Computed values

3C-SiC in F-43m, C on Si's site next to N on C's site, 3C polytype, charge +1, C3v symmetry by RPBE at r2SCAN's lattice → average distance between the defect C atom and 3 neighboring C atoms 1.535 Å, interatomic distance d_N–Si from the defect N, averaged over 3 adjacent Si atoms 1.795 Å